First-principles data

At the r²SCAN level, SbAs3Te6 [Cm, no. 8] shows an electronic permittivity by r2SCAN of 30.91.